Crystal  System  Functional  Remark  Result
interstitial H at the interface between SiO2 and Si0.75Ge0.25(110) strained to the Si lattice  0.2 Å into Si0.75Ge0.25 from interface 1, Si coordination 1 (charge +1) and 1 (charge -1)  hybrid DFT (HSE06)  one site in one model  total spin magnetic moment (q = +1) 0.00 μ_B; shortest bond length of the H atom, to Si, charge state +1 1.478 Å; IAO charge of the H atom, charge state +1 -0.08 e
single Zn adatom on the Ru(10-10) surface  -  r2SCAN+rVV10  this method missed its lab check on metal adatoms; the slab's magnetism may be an artefact  E_ad, free-atom reference (negative for exothermic adsorption) -2.413 eV
ferroelectric orthorhombic HfO2  C_O, O site, CN = 4 (Hf), d_avg = 2.18 Å, M = 0 μB (q = +4), 1 μB (q = +3), metastable at q = +3  DD-r2SCAN  it has rearranged away from the named sites  mass-weighted lattice relaxation ΔQ between the +4 and +3 charge states 5.78 amu^½ Å; max. atomic displacement, +4/+3 0.31 Å
Q³ α-cristobalite SiO2(101) surface (4.9 SiOH nm⁻²)  band of the rock of CH3 bonded to Si (mixed with the antisymmetric Si-C stretch of CH3 bonded to Si; the 2nd highest in wavenumber of 3 such; 2 modes per cell) at the reacting site before the step O-SiMe3* + GaMe3 → O-GaMe2* + SiMe4 (earlier: SiMe3(NMe2) binds at O-H and loses NMe2 as HNMe2), lateral cell size 1.6 nm²  r2SCAN+rVV10  such values missed their lab check in r2SCAN+rVV10  intensity-weighted mean harmonic frequency 763 1/cm; harmonic vibrational frequency upon H-to-D isotopic substitution 621 1/cm
pre-reaction complex of the gas-phase protolysis TiH2F2 + H2 → TiH3F + HF  total electron spin 0  ωB97M-V//ωB97X-D3(BJ)  not checked against measurements  enthalpy relative to the separated reactants at 298 K -0.1 kJ mol⁻¹
Bi at an Ir site in a-Ir45Ta55  averaged over sites  RPBE on r2SCAN geometries  the same calculation in r2SCAN missed its lab check; a learned potential made the glass; only 1 site gave a value; sites were chosen for an easy hop of the host's atom  vacancy-hop activation energy relative to Ir self-diffusion (migration barrier difference minus binding energy) -0.81 eV
a-InGaZnO (In:Ga:Zn = 2:3:1)  Ga atom (bonded to 4 O; 3.68 Å from the defect) at an O vacancy with one H 3.0 Å away (charge -1; as H on metal; the missing O was bonded to 2 Ga and 1 Zn; the metals nearest to the vacant site are Zn at 1.8 Å, In at 2.0 Å, In at 2.5 Å, Ga at 3.3 Å and Ga at 3.5 Å)  DFT (r2SCAN)  not checked against measurements; a learned potential made the glass; metals trap two of the electrons, and in HSE06 such forms are almost never as stable as charge +1; includes a lasting rearrangement of the glass; without the cell's charged background, about 0.2 eV higher per unit of positive charge; with the core hole its sign may differ  initial-state chemical shift of the Ga 1s binding energy from its mean in the defect-free film 0.11 eV; ΔE_B(Ga 1s, initial state) with respect to the same site in the defect-free cell 0.15 eV
amorphous InGaZnO4 generated with a cooling rate of 3 K/ps  O atom (bonded to 1 In, 1 Ga and 2 Zn; 3.27 Å from the defect) at an O vacancy (charge +2; the missing O was bonded to 1 Ga and 2 Zn; nearest metals Zn at 2.1 Å, Ga at 2.1 Å, Zn at 2.9 Å, In at 2.9 Å and Ga at 3.1 Å)  DFT (r2SCAN)  not checked against measurements; a learned potential made the glass; includes a lasting rearrangement of the glass; without the cell's charged background, about 0.2 eV higher per unit of positive charge; with the core hole its sign may differ  initial-state chemical shift of the O 1s binding energy from its mean in the defect-free film -0.08 eV; ΔE_B(O 1s, initial state) with respect to the same site in the defect-free cell -0.36 eV